Calculated properties

DFT-r2SCAN predicts that Zr<sub>10</sub>ON<sub>10</sub> (space group P3m1, no. 156) has a density of 6.95 g/cm³, an energy above competing phases of 54 meV/atom, a cohesive energy of 7.13 eV/atom and a states at Fermi level of 0.08 per eV per atom.
DFT-r2SCAN predicts that Bi<sub>6</sub>Au<sub>5</sub>ReSb<sub>6</sub>(20-21) (space group P-3, no. 147) (remark: perhaps lowered by a distortion) has a surface energy of 0.50 J/m².
r2SCAN+rVV10 predicts that Hf<sub>6</sub>Ge<sub>7</sub>Se<sub>7</sub> (space group Cmc2<sub>1</sub>, no. 36) has a volume of 18.9 Å³ per atom.
a fit to the RPA's screening (on r2SCAN's bands) predicts that CaBaH<sub>4</sub> (space group P2<sub>1</sub>/m, no. 11) has an inverse range of the screening of 1.22 Å⁻¹.
DFT-r2SCAN gives HfLaSbO<sub>6</sub> (space group P312, no. 149) a volume of 14.4 Å³ per atom.
DFT-HSE06 gives GdWO4Cl (space group C2/m) a calculated least direct gap of 4.98 eV.
DFT-r2SCAN predicts that Ba<sub>7</sub>Ge<sub>4</sub>Te<sub>5</sub> (space group Pm, no. 6) has a shear modulus of 10 GPa and a Young's modulus of 27 GPa.
DFT-r2SCAN gives Ag11V12IF72 (space group Cm) (no spin) a volume of 14.8 Å³ per atom.
DFT-PBEsol gives ZnPdBa(001) (space group P4/nmm, no. 129) a work function of 2.08 eV.
DFT-r2SCAN predicts that the (001) surface of Zr8C5O4 (space group P21/m) has a work function of 3.95 eV.
DFT-r2SCAN gives Y3Mn2Co4 (space group I41/amd) a density of 6.87 g/cm³, an energy above competing phases of 66 meV/atom, a cohesive energy of 4.28 eV/atom and a states at Fermi level of 0.52 per eV per atom.
DFT-r2SCAN gives hafnium pyrovanadate (space group P2<sub>1</sub>/c, no. 14) a formation energy of -2.92 eV per atom.
r2SCAN+U (on a learned potential's structures, which DFT didn't relax again where its forces were small, with any size correction from that potential's own relaxations) gives CuMg4O5 (space group P21/m) a migration barrier for O by vacancies along the easiest path of 1.47 eV.
DFT-r2SCAN gives CaBa<sub>2</sub>O<sub>2</sub>Br<sub>2</sub> (space group I4/mmm, no. 139) a formation energy of -2.82 eV per atom.
DFT-r2SCAN predicts that lanthanum trifluoride (space group Pnma, no. 62) has a magnetic moment of 0.00 μB per atom.
DFT-HSE06 gives ScGaS3 (space group Cmc21) a calculated band gap of 2.79 eV.
DFT-r2SCAN predicts that Cs<sub>2</sub>K<sub>2</sub>Ge<sub>4</sub>Ta<sub>2</sub>O<sub>15</sub> (space group C2, no. 5) has a calculated band gap of 3.95 eV.
DFT-r2SCAN gives Pb<sub>2</sub>Hf<sub>3</sub>N<sub>2</sub> (space group P6<sub>3</sub>/mmc, no. 194) a magnetic moment of 0.00 μB per atom.
DFT-r2SCAN predicts that Nb<sub>2</sub>Hf<sub>4</sub>KN<sub>9</sub>(001) (space group P2/m, no. 10) (remark: may be polar) has a surface energy of 0.99 J/m².
r2SCAN+rVV10 predicts that InLa<sub>3</sub>Te<sub>2</sub> (space group Immm, no. 71) has a bulk modulus of 54 GPa.
DFT-r2SCAN predicts that Co<sub>2</sub>Fe<sub>3</sub> (space group R-3m, no. 166) has a mean energy of a set of vacancies of 2.13 eV.
HSEsol predicts that Li2SrBr4 (space group P4122) has a volume of 28.2 Å³ per atom.
DFT-r2SCAN predicts that VAg<sub>2</sub>O<sub>4</sub>(01-12) (space group R-3m, no. 166) (remark: perhaps lowered by a distortion) has a surface energy of 0.61 J/m².
r2SCAN+rVV10 gives Sr<sub>4</sub>GeTe<sub>2</sub>(312) (space group I-42d, no. 122) (remark: may be polar) a surface energy of 0.69 J/m².